Formula, Symmetry, System, Functional, Result
ZrRh₅Si, "P4/mmm, no. 123", "neutral Rh-on-Si antisite (Rh_Si), 28-atom supercell, referenced to the pure elements", DFT (PBEsol), defect formation energy 4.8 eV
Ti2MoAl, -, "(110) film, about 14 Å thick", DFT (PBEsol), unit-cell edge length a 4.556 Å; b 6.041 Å; mean distance to the closest neighbouring atom 2.669 Å; z_max − z_min of the atomic positions 11.53 Å
SrZnAsF, -, "(100)-oriented film, approx. thickness 8 Å, P instead of the outermost As", HSEsol, theoretical direct band gap 1.811 eV
Zr₃AlC₂ MAX phase, "P6₃/mmc, no. 194", "N substitutional on C (N_C), 1 of 16 replaced", HSE12s, electronic DOS in a window of about ±0.4 eV centered on the Fermi energy 0.221 states/eV per atom
(101̄0)-oriented Mg₄AuZn₃ surface, "R3̄m, no. 166", 6.6 Å thick film, r2SCAN+SOC, electronic DOS in a window of about ±0.2 eV centered on the Fermi energy 0.385 states/eV per atom
Y4Ni3Bi8, P-4m2, "neutral Ni vacancy (site 3 of 3), 30-atom cell", r2SCAN+rVV10, electronic DOS in a window of about ±0.4 eV centered on the Fermi energy 0.547 states/eV per atom
(112̄0)-oriented Ga₄NP₂As surface, "P3m1, no. 156", 3.7 Å thick film, HSE06 hybrid DFT, theoretical direct band gap 3.154 eV
Sc2Se3, P21/m, "(100) surface, 13.0 Å film", DFT (PBEsol), conduction band minimum below the vacuum level 5.6 eV